Computed values

double perovskite In2MnNiO6, (010) face, 5.3-Å-thick slab by vdW-DF2 => calculated band gap 0.3 eV
K4Pd2H6BrCl (Imm2) by HSE03 => calculated band gap 3.3 eV
IrNiCuAl (F-43m), (110) face, 8.2-Å-thick slab by HSE06 hybrid DFT => calculated band gap 0.0 eV
IrPtGe2 (P21/m), (010) surface, 3.7 Å film by HISS => calculated band gap 0.0 eV